Task: estimate the DFT (PBEsol) result for RhPt5 (Cmmm).
Answer: compression modulus 289 GPa